With DFT (r2SCAN), we obtain for the 121Sb Mössbauer spectrum of La2Pt4CuSb3 (P-4m2) a mean IS (vs. InSb) of 2.20 mm/s.
Calculations on Ti6FeGe2 (P-62m) with DFT (r2SCAN) yield an E_form of -0.45 eV/atom.
With r2SCAN+rVV10, we obtain for the mercury technetium oxide Hg₂TcO₄ (I4̄2m) a nearest-neighbour bond length d(Tc–O) of 1.72 angstrom and a nearest-neighbour bond length d(Hg–O) of 2.79 angstrom.
With DFT (r2SCAN), we obtain for intermetallic Sc₂Cu₃ (Cmce) an E_form of -0.19 eV/atom.
With r2SCAN+rVV10, we obtain for the rubidium lutetium zinc selenide RbLuZnSe₃ (Cmcm) an electron effective mass mn* (density of states) of 0.80 mₑ, an effective density of states for electrons at room temperature of 1.8e+19 per cm³, an energy distance from the lowest conduction band to the next of 0.32 eV, an effective hole mass of 0.60 mₑ, a valence band DOS mass of 1.0 mₑ and an effective density of states at the valence band edge at room temperature of 2.6e+19 per cm³.
With DFT (r2SCAN), we obtain for intermetallic La₇NiPt₄ (Cm) a mean atomic volume of 29.1 A^3/atom.
Calculations on Cl3 P1 Tl1 (P1̄) with r2SCAN+SOC yield a VB spin splitting of 0.00 meV, a linear spin-splitting coefficient for holes of 0.00 eV Å, an energy separation of the spin-split conduction bands of 0.00 meV and a coefficient α of the linear-in-k spin splitting in the conduction band of 0.00 eV Å.
With DFT (r2SCAN), we obtain for the barium magnesium platinum oxide Ba₃MgPt₂O₉ (P6₃/mmc) a rigidity modulus of 49.3 GPa, a Young's modulus of 129 GPa, a negative ratio of transverse to axial strain of 0.31, a density of 7.76 g/cm^3, a K of 114 GPa and a universal anisotropy factor AU of 0.57.
Calculations on the titanium germanide Ti₅Ge₃ (P6₃/mcm) with DFT (r2SCAN) yield an average imaginary part of the interband relative permittivity (800–2500 nm) of 31.
With r2SCAN+U, we obtain for the cobalt protactinium molybdenum oxide CoPa₂MoO₈ (I4̄) an abs(m_spin) on Co (SOC) of 2.60 μB, an abs(m_spin) on Mo (SOC) of 1.07 μB and a spin contribution to the total magnetic moment with SOC of 1.00 μB per formula unit.
With r2SCAN+U, we obtain for NiCoP2O7 (C2) a pressure derivative of the band gap of -3.1 meV/GPa, a computed change in band gap per unit volumetric strain of 0.45 eV, a computed hydrostatic deformation potential of the lowest direct gap (dE/d ln V) of 0.64 eV, a logarithmic volume derivative of the magnetic moment of 0.03 and a K of 145 GPa.
Calculations on the cesium magnesium plutonium fluoride CsMgPuF₆ (Imma) with r2SCAN+U yield a computed band gap of 2.26 eV.
With DFT (r2SCAN), we obtain for Sc2InSn2 (P4/mbm) a plasma frequency ωp of 3.35 eV, a root mean square (RMS) electron velocity on the Fermi surface of 4.07 ×10⁵ m/s, a ρ0λ product of 18.7 ×10⁻¹⁶ Ω m², a min. plasma freq. of 2.85 eV, a max. plasma freq. of 3.58 eV and a resistivity–mean free path product along the best axis of 17.0 ×10⁻¹⁶ Ω m².
With DFT (r2SCAN), we obtain for intermetallic HoCo₂In (Pmma) an average QTAIM atomic volume of Ho of 16.9 Å³, an average QTAIM atomic volume of Co of 14.2 Å³ and an average QTAIM atomic volume of In of 26.0 Å³.
Calculations on the gadolinium osmium chloride Gd₄OsCl₄ (C2/c) with r2SCAN+rVV10 yield a spacing between the uppermost valence band and the next one of like spin of 0.02 eV.
With DFT (r2SCAN), we obtain for Ca3PuO6 (R-3) a nearest-neighbour bond length d(Pu–O) of 2.06 angstrom and a nearest-neighbour bond length d(Ca–O) of 2.30 angstrom.